crystal; symmetry; case; method; remark; result; measured
Al2CTe; R3m; (11-20) slab, 5.4 Å film; DFT-PBEsol; -; surface energy σ 0.82 J m⁻²; -
Bi4Te2Se; R-3m; (11-20) slab, 11.0 Å film; SevenNet-0 (machine-learned potential); -; surface energy σ 0.27 J m⁻²; -
GeSi2C2Sn; Cm; (010) surface, 5.1 Å film; SevenNet-0 (machine-learned potential); -; surface energy σ 0.90 J m⁻²; -
defect chalcopyrite CdAl2S4; I-4; -; DFT-PBEsol; -; "density 3.162 g cm⁻³; mean nearest-neighbour distance 2.299 angstrom; lattice parameter a 5.522 angstrom; c-axis lattice parameter 10.14 angstrom; avg. distance from Al to its 4 NNs 2.263 angstrom"; density = 3.06 g/cm³ (thiogallate), a = 5.553 Å (tetragonal)
orthorhombic Ba2SiO4; -; N_O center (3-fold site), 1 in 16; DFT-PBEsol; -; net spin magnetic moment per cell 1 μ_B; -
SnFeAs; Pmn21; (100) slab, 6.0 Å film; revPBE; doubtful; density of states N(E) averaged over approximately EF ± 0.2 eV 1.161 states/eV per atom; -
Ti4O5; I4/m; (100) slab, 10.0 Å film; DFT-PBE; -; work function 2.51 eV; -
SnPbTe2; R-3m; (11-20) slab, 4.5 Å film; WC; doubtful: it includes the strain energy of another functional's geometry; surface energy σ 0.26 J m⁻²; -
NiAs2; C2/c; -; DFT-PBEsol; -; K0 91 GPa; -
ZrHfO4; Pmn21; neutral V_Zr center, 24-atom cell, from the pure elements; DFT (LDA); doubtful: it includes the strain energy of another functional's geometry; energy of formation 18.17 eV; -
InSc3N4; P4/mmm; (110) slab, 11.4 Å film; DFT (LDA); -; electron affinity (EA) 3.31 eV; -
Ge3C; P63mc; neutral C interstitial, 32-atom cell; DFT-PBEsol; -; maximum host-atom displacement 0.671 angstrom; -
Sn2Ge2Se3Te; Pm; -; DFT-PBEsol; -; theoretical E_gap 0.38 eV; -
TiSi; Cmmm; (100) slab, 5.4 Å film; DFT-PBE; -; surface energy σ 1.67 J m⁻²; -
Ga4InAs5; R3m; -; DFT-PBE; -; formation energy -0.31 eV per atom; -
InScSi2O7; C2; -; DFT (r2SCAN); doubtful: it includes the strain energy of another functional's geometry; excess enthalpy over a mechanical mixture of C2/m In2Si2O7 and C2/m Sc2Si2O7 2.981 meV/atom; -
Sb4Se3Te3; C2/m; -; DFT-PBE; -; cell volume per atom 32.0 Å³ per atom; -
beta-BeO; -; (100) slab, 11.5 Å film; Tersoff (force field); -; surface energy σ 0.08 J m⁻²; -
MnP-type NiSi; Pnma; (001) slab, 11.2 Å film; DFT-PBE; -; density of states N(E) averaged over approximately EF ± 0.2 eV 0.393 states/eV per atom; -
W2SSe3; P21/m; nanosheet, 1 layer; HSE06@PBE; -; theoretical E_gap 2.19 eV; -
Cu; -; slab cut parallel to the (111) plane, about 8 Å thick, with Fe for the outermost Cu; DFT-PBE; -; magnetization M 1.30 Bohr magnetons per atom; -
SnHfS4; P2/m; -; PET-MAD-S 1.6+D3(BJ) (machine-learned potential); -; cell volume per atom 22.7 Å³ per atom; -
SnFeMn2; Ama2; -; RPBE; -; theoretical E_gap 0.00 eV; -
GaAl5Se6; -; nanosheet; DFT-PBE; doubtful: the cell and its end members may not have kept one structure; mixing energy relative to isostructural GaSe and AlSe sheets -3.226 meV/atom; -